DFT results

Compound, Space group, Theory, Remark, Result
LaAsTe, "Pnma, #62", r²SCAN + spin-orbit coupling, "The undoped crystal's own electrons and holes change the coefficient by 10 μV/K or more up to 10¹⁸ per cm³ at 300 K, up to 10¹⁹ at 600 K and up to 10²⁰ at 900 K, and the second set's often at heavier doping and lower temperature too. Those values hang on the gap, and on giving electrons and holes the same relaxation time. r2SCAN usually makes a gap too narrow. HSE06 gives these bands a gap of 0.39 eV", "undoped Seebeck coefficient (c, 300 K) -272 μV/K; undoped Seebeck coefficient (c, 600 K) -109 μV/K; undoped Seebeck coefficient (c, 900 K) -37 μV/K"
RuPS, "P21/c, #14", HSE06 + spin-orbit coupling, -, undoped Seebeck coefficient (600 K) 218 μV/K; undoped Seebeck coefficient (900 K) 157 μV/K
SrGaAlTe4, "P4/nbm, #125", HSE06 + spin-orbit coupling, -, undoped Seebeck coefficient (900 K) -395 μV/K
2H-AgInO2, P63/mmc, r²SCAN + spin-orbit coupling, "The undoped crystal's own electrons and holes change the coefficient by 10 μV/K or more up to 10¹⁸ per cm³ at 600 K and up to 10¹⁹ at 900 K, and the second set's often at heavier doping and lower temperature too. Those values, of which some even have their sign reversed, hang on the gap, and on giving electrons and holes the same relaxation time. r2SCAN usually makes a gap too narrow. HSE06 gives these bands a gap of 1.64 eV", "undoped Seebeck coefficient (a, 600 K) -310 μV/K; undoped Seebeck coefficient (a, 900 K) -179 μV/K; undoped Seebeck coefficient (c, 600 K) -468 μV/K; undoped Seebeck coefficient (c, 900 K) -316 μV/K"